DFT results

We ran DFT-r2SCAN on the (116) surface of zirconium iron silicide ZrFe$_{2}$Si$_{2}$ [I4/mmm, tetragonal] (non-spin-polarized) and found that its surface energy is 2.25 J/m2.
When the (11-20) surface of Y-Pd-In compound Y$_{3}$Pd$_{2}$In$_{3}$ [P-62m, hexagonal] is calculated with DFT-r2SCAN, the surface energy is 1.18 J/m2.
We ran DFT-r2SCAN on the (312) surface of cobalt boride Co$_{2}$B [I4/mcm, tetragonal] and found that its surface energy is 2.78 J/m2.
When the (101) surface of Li2BaTa2O7 [I4/mmm] is calculated with r2SCAN+rVV10, the surface energy is 1.24 J/m2.
When HfTeSe(11-20) surface [P3m1, trigonal] is calculated with r2SCAN+D4, the surface energy is 0.74 J/m2.
We ran DFT-r2SCAN on the (20-1) surface of Ag4In4WO4(SeO4)7 [Cm] and found that its surface energy is 0.34 J/m2.
We ran DFT-r2SCAN on AlSiTe$_{3}$(10-13) surface [P-31m, trigonal] and found that its surface energy is 0.12 J/m2.
When the (211) surface of Zr6Ni16Al7 [Fm-3m] (no spin) is calculated with DFT-r2SCAN, the surface energy is 2.30 J/m2.